- Ti2Ag3 (P4/nmm): DFT-LDA density of states within about 0.2 eV of the Fermi level 0.654 states/eV per atom, spin polarisation near the Fermi level 2.36 %, largest spin moment on one atom 0.372 μB
- InTi$_{2}$Hf$_{3}$(010) surface (Cmmm), 19.8 Å slab: DFT-LDA density of states within about 0.2 eV of the Fermi level 1.508 states/eV per atom
- Pt$_{8}$Mo (I4/mmm): SCAN+rVV10 density of states within about 0.2 eV of the Fermi level 0.942 states/eV per atom
- NbTa$_{4}$Ti$_{2}$(010) surface (P-1), 12.2 Å slab: r2SCAN meta-GGA density of states within about 0.2 eV of the Fermi level 1.312 states/eV per atom
- In$_{2}$CuLa, thin film exposing the (001) face, ~11 Å thick, indexed on the ordered crystal's axes, outermost In replaced by Al: HSE06 hybrid DFT density of states within about 0.2 eV of the Fermi level 0.572 states/eV per atom
- Y3AuZn2 (P4/mmm), (110) surface, 5.0 Å film: DFT (PBEsol) density of states within about 0.2 eV of the Fermi level 1.299 states/eV per atom
- Mg$_{2}$Si (magnesium silicide) (P4/nmm), (100) slab, 4.1 Å slab: BLYP density of states within about 0.2 eV of the Fermi level 0.077 states/eV per atom
- Ir3Co (Imm2): DFT (PBEsol) density of states within about 0.2 eV of the Fermi level 1.130 states/eV per atom, mean Fermi velocity 3.517 10⁵ m/s, spin polarisation near the Fermi level 5.75 %, largest spin moment on one atom 1.772 μB
- Nb$_{2}$TiCN$_{2}$(110) surface (I4/mmm), 8.7 Å slab: rev-vdW-DF2 density of states within about 0.2 eV of the Fermi level 0.415 states/eV per atom
- Ni$_{4}$PdCo(11-20) surface (P3m1), 6.3 Å slab: HSE06 hybrid DFT (remark: doubtful: the run may have ended in a false, metastable or unconverged electronic or spin state) density of states within about 0.2 eV of the Fermi level 0.200 states/eV per atom, spin polarisation near the Fermi level -5.58 %, largest spin moment on one atom 2.254 μB
- Sn$_{6}$Au$_{3}$Ni$_{2}$Co(100) surface (C2/m), 12.7 Å slab: r²SCAN+rVV10 density of states within about 0.2 eV of the Fermi level 0.573 states/eV per atom
- CaLaPdAu (F-43m): HSEsol+SOC density of states within about 0.2 eV of the Fermi level 0.500 states/eV per atom, mean Fermi velocity 6.240 10⁵ m/s
- Mn$_{2}$Ge, thin film exposing the (10-10) face, approximately 14 Å thick: DFT (PBEsol) density of states within about 0.2 eV of the Fermi level 1.008 states/eV per atom, spin polarisation near the Fermi level -18.27 %, largest spin moment on one atom 3.420 μB
- Sc$_{2}$YN(11-20) surface (R-3m), 4.9 Å slab: DFT (PBEsol) density of states within about 0.2 eV of the Fermi level 1.311 states/eV per atom
- Au$_{3}$Pd$_{4}$Ta$_{2}$ (C2/m): HSEsol density of states within about 0.2 eV of the Fermi level 0.219 states/eV per atom
- ZnAuPdMg, thin film exposing the (110) face, thickness ~13 Å, Pt replacing the outermost Au atoms: r2SCAN meta-GGA density of states within about 0.2 eV of the Fermi level 0.349 states/eV per atom
- Al$_{5}$NiCo$_{2}$(100) surface (I4mm), 4.0 Å slab: r²SCAN+rVV10 density of states within about 0.2 eV of the Fermi level 0.612 states/eV per atom
- Sc$_{2}$SbS(11-20) surface (R3m), 9.3 Å slab: mBEEF density of states within about 0.2 eV of the Fermi level 0.326 states/eV per atom
- Nb$_{4}$B$_{2}$SnAs(11-20) surface (P-6m2), 8.3 Å slab: r2SCAN meta-GGA density of states within about 0.2 eV of the Fermi level 0.528 states/eV per atom
- PdPtGe (I-4m2), (100) surface, 6.0 Å film: DFT-LDA density of states within about 0.2 eV of the Fermi level 0.296 states/eV per atom
- PdV (P4/nmm): optB86b-vdW density of states within about 0.2 eV of the Fermi level 1.039 states/eV per atom
- GaPt$_{2}$Mg$_{4}$Ge, thin film exposing the (11-20) face, thickness t ≈ 11 Å (ordered-cell indices): DFT (PBEsol) (remark: doubtful) density of states within about 0.2 eV of the Fermi level 0.399 states/eV per atom
- AlZnCa$_{6}$ (I4/mmm): WC density of states within about 0.2 eV of the Fermi level 0.797 states/eV per atom
- Co$_{9}$Nb$_{2}$Ta, thin film exposing the (0001) face, thickness t ≈ 12 Å (ordered-cell indices): SCAN+rVV10 density of states within about 0.2 eV of the Fermi level 0.458 states/eV per atom, spin polarisation near the Fermi level -40.79 %, largest spin moment on one atom 1.320 μB
- RuTi, thin film exposing the (110) face, thickness ~9 Å, Al replacing the outermost Ti atoms: DFT-LDA density of states within about 0.2 eV of the Fermi level 0.615 states/eV per atom
- La$_{2}$CaTe$_{3}$(10-10) surface (P-3m1), 11.7 Å slab: DFT (PBEsol) density of states within about 0.2 eV of the Fermi level 0.835 states/eV per atom
- Sn$_{6}$CuAu$_{2}$Ni$_{3}$(10-10) surface (P-31m), 12.2 Å slab: N12 density of states within about 0.2 eV of the Fermi level 0.518 states/eV per atom
- Au2GaSb (I-42d): HSE06 hybrid DFT density of states within about 0.2 eV of the Fermi level 0.347 states/eV per atom
- NiHfSc(001) surface (Pnma), 11.4 Å slab: HSE06 hybrid DFT density of states within about 0.2 eV of the Fermi level 0.572 states/eV per atom
- ScTe$_{3}$ (Cmcm): r²SCAN+D3(BJ) density of states within about 0.2 eV of the Fermi level 0.219 states/eV per atom
- Ga$_{3}$FeMg$_{2}$(10-10) surface (P6$_{3}$/mmc), 4.5 Å slab: HSE06 hybrid DFT density of states within about 0.2 eV of the Fermi level 0.301 states/eV per atom, largest spin moment on one atom 3.062 μB
- Ga$_{6}$Ag$_{5}$Mg(010) surface (C2/m), 13.2 Å slab: MVS density of states within about 0.2 eV of the Fermi level 0.334 states/eV per atom